Computed values

DFT (PBEsol) run on Co (space group P63/mmc), cleavage through a sheet of Cu on Co sites in the (0001) plane, 4.78 Cu per nm² or 1 per 4 primitive cells of the plane, neutral cell, cut between atomic planes 1.98 Å apart (remark: not checked against measurements) finished: change in the rigid work of separation per Cu atom (from the pure crystal's) = -0.38 eV, peak traction (in rigid separation) = 34.6 GPa, relative change in the peak traction (from the pure crystal's) = -4.6 %